Within HISS, P substituting for As in Zr3Ti3SiAs2 [P31m] (1 in 6) is found to have a density of states within about 0.4 eV of the Fermi energy of 0.312 states/eV per atom.

Na incorporated on the Pd sublattice (Na_Pd) in cubic PdSe₂ (1 of 8 replaced) was studied in TM, where its density of states within about 0.4 eV of the Fermi energy equals 0.548 states/eV per atom.

triclinic BaAg₂Bi₂ [P1̄, triclinic] was studied in MGGAC, where its density of states within about 0.4 eV of the Fermi energy equals 0.318 states/eV per atom.

Within DFT-LDA, hexagonal Mg₃YZn₃ [P6₃/m, hexagonal] is found to have a density of states within about 0.4 eV of the Fermi energy of 0.405 states/eV per atom.

A neutral vacancy on the Ta sublattice (v_Ta) (site 3 of 3) in tetragonal Ta₃TiVC₅ [I4mm, tetragonal] (simulation box of 50 atoms) was studied in hybrid DFT (HSE06), where its density of states within about 0.4 eV of the Fermi energy equals 0.235 states/eV per atom.

Within hybrid DFT (HSE06), W incorporated on the Hf sublattice (W_Hf) in hexagonal Ca₂HfIr₃ [P6₃/mmc, hexagonal] (doped with 25% tungsten) is found to have a density of states within about 0.4 eV of the Fermi energy of 0.436 states/eV per atom.

Within DFT (PBEsol), Li substituting for Mg in MgRhCo2C [Pmmm] (1 in 6) is found to have a density of states within about 0.4 eV of the Fermi energy of 0.825 states/eV per atom, a spin polarization around the Fermi energy of -39.70 %, a net spin magnetisation per cell of 6.947 μ_B and a largest atomic spin magnetic moment of 0.610 μ_B.

A neutral Co vacancy in CoPtPdNi [I-4m2] (32-atom cell) was studied in DFT (r2SCAN), where its density of states within about 0.4 eV of the Fermi energy equals 0.851 states/eV per atom, its spin polarization around the Fermi energy equals -62.56 %, its net spin magnetisation per cell equals 28.33 μ_B and its largest atomic spin magnetic moment equals 2.212 μ_B.